Simulation summary

monoclinic Ga4As3Bi (space group C2, monoclinic), indium-on-gallium substitution (next to 2 As and 2 Bi), 1 out of 24 / r²SCAN+D4 (remark: doubtful: it includes the strain energy of another functional's geometry) / substitution energy E_sub: 0.44 eV
ScCuIn (space group P63/mmc), Hf substituting for Sc, 1 in 12 / r²SCAN / lattice constant a: 4.510 Å / c: 6.346 Å / average bond length at the dopant site (14 nearest neighbors): 3.028 Å / atomic volume change ΔΩ/Ω_0: -0.347 %
rhombohedral LaNa2KCl6 (space group R3, rhombohedral) / HSE / calculated largest spacing between adjacent energy levels near the Fermi level: 6.776 eV / calculated HOMO-LUMO energy gap ΔE_HL: 6.776 eV
Al5InGa2P2As6 (space group Cm) / PBEsol+D3 (remark: doubtful: it includes the strain energy of another functional's geometry) / ΔE_f: -0.40 eV per atom
monoclinic Ni4Pt3Co2Fe3 (space group Pm, monoclinic) / HSE / average DOS within approximately ±0.4 eV of the Fermi level: 0.243 states/eV per atom / spin polarisation near the Fermi level: -20.31 % / maximum site-projected spin moment: 3.526 μB
(010)-oriented monoclinic Cu2MgSiSe3Te surface (space group Cm, monoclinic), t_film = 16.3 Å / HISS / conduction band minimum below the vacuum level: 3.63 eV
orthorhombic Al2Mn3B2 (space group Cmmm, orthorhombic), neutral aluminum on the manganese site (6-fold site), 35-atom host supercell / rMS-RPBEl / average DOS within approximately ±0.4 eV of the Fermi level: 0.468 states/eV per atom / spin polarisation near the Fermi level: -25.97 % / total spin magnetic moment of the cell: 8.531 μB / maximum site-projected spin moment: 2.064 μB
(110)-oriented tetragonal Cu4NiRh surface (space group P4/mmm, tetragonal), t_film = 7.3 Å / GGA-PBEsol / workfunction: 4.91 eV
La2FeCoO6 (space group R-3) / GGA-PBEsol / maximum site-projected spin moment: 3.455 μB
IrV2C, (11-20) film, ca. 7 Å thick, in the ordered crystal's own setting, outermost Ir sites occupied by Cu / HSE / workfunction: 3.76 eV
CsBi2F7, (100) film, about 7 Å thick (on the ordered crystal's own axes), with H for the outermost F / r²SCAN / conduction band minimum below the vacuum level: 2.73 eV
aluminum diboride, (10-11) film, approx. thickness 10 Å, In instead of the outermost Al / sX-LDA (remark: doubtful) / workfunction: 3.44 eV
Rh2In2Sn, (10-10) film, about 8 Å thick (on the ordered crystal's own axes) / HSE / workfunction: 4.48 eV
(10-11)-oriented trigonal AgPt2Mg6 surface (space group P-3m1, trigonal), t_film = 3.6 Å / GGA-PBEsol (remark: doubtful) / average DOS within approximately ±0.2 eV of the Fermi level: 0.342 states/eV per atom
(11-20)-oriented rhombohedral LaCa2N2 surface (space group R-3m, rhombohedral), t_film = 5.5 Å / HISS / average DOS within approximately ±0.2 eV of the Fermi level: 0.286 states/eV per atom
(100)-oriented tetragonal AlAg surface (space group P4/mmm, tetragonal), t_film = 4.3 Å / r²SCAN / specific surface energy: 1.03 J m⁻²
trigonal Sn4TiSe10 (space group P-3m1, trigonal) / optPBE-vdW / second-order elastic constant C33: 22.85 GPa / second-order elastic constant C44: 6.56 GPa / isotropic Poisson ratio (VRH): 0.253
(11-20)-oriented rhombohedral Tl2YNaCl6 surface (space group R-3, rhombohedral), t_film = 3.8 Å / SOGGA / valence band maximum below the vacuum level: 6.30 eV
rhombohedral GaBSb2 (space group R3m, rhombohedral), tin-on-gallium substitution, 14.3% Sn doping / r²SCAN+rVV10 / average DOS within approximately ±0.4 eV of the Fermi level: 0.229 states/eV per atom
TiS (space group P63/mmc) / PBEsol+DMFT / max. long-lived d moment (PM state): 0.212 μB / largest instantaneous d-shell moment m_inst: 1.622 μB
triclinic silver antimony sulfide (space group P-1, triclinic), cadmium-on-silver substitution (2-fold site), 1 out of 8 / BLYP (remark: doubtful: it includes the strain energy of another functional's geometry) / substitution energy E_sub: 0.48 eV
tetragonal Ir8W (space group I4/mmm, tetragonal) / LDA (remark: doubtful: it includes the strain energy of another functional's geometry) / ΔE_f: -0.15 eV per atom
orthorhombic RuTa11 (space group Immm, orthorhombic) / SevenNet-0 (machine-learned potential) / bulk elastic modulus: 206 GPa
CrPt4Cu3 (space group C2/m) / HSE12s (remark: doubtful: the average over energy may be far from the value at the Fermi level itself, and can even change the other way) / spin polarisation near the Fermi level: 8.96 %
(11-20)-oriented trigonal SrLi2Se2 surface (space group P-3m1, trigonal), t_film = 8.6 Å / SG4 / valence band maximum below the vacuum level: 4.67 eV
tetragonal Mo2Nb (space group I4/mmm, tetragonal) / r²SCAN / lattice constant a: 3.192 Å / c: 9.621 Å / ρ: 9.646 g cm⁻³ / average nearest-neighbour interatomic distance: 2.748 Å / shortest interatomic distance d_min: 2.727 Å
(100)-oriented tetragonal Pb5S4Se surface (space group I4/m, tetragonal), t_film = 9.4 Å / HSE12 / calculated energy band gap: 1.98 eV
CsRbPdH4 (space group I-4m2) / HSE / Hill-averaged shear modulus G_H: 5.40 GPa / modulus of elasticity (Hill average): 14.16 GPa / mixing enthalpy with respect to I4/mmm Rb2PdH4 and I4/mmm Cs2PdH4: 6.287 meV per atom / isotropic Poisson ratio (VRH): 0.310 / polycrystalline P-wave velocity: 2.440 km s⁻¹ / transverse elastic wave velocity in the polycrystal: 1.280 km s⁻¹
Zr2TiSe6, neutral Se vacancy in a sheet, 36-atom cell / GGA-PBEsol / calculated largest spacing between adjacent energy levels near the Fermi level: 0.338 eV / calculated HOMO-LUMO energy gap ΔE_HL: 0.000 eV
Sr5Ga2Sn (space group Fmmm), neutral Ga vacancy, 32-atom cell / r²SCAN+SOC / average DOS within approximately ±0.4 eV of the Fermi level: 0.733 states/eV per atom
(10-11)-oriented rhombohedral Rh4FeSi2 surface (space group R-3m, rhombohedral), t_film = 6.9 Å / r²SCAN / specific surface energy: 2.09 J m⁻²
Ni2PtCo3, (100) film, approximately 11 Å thick, indexed in the unit cell of the ordered structure / BEEF-vdW / workfunction: 4.66 eV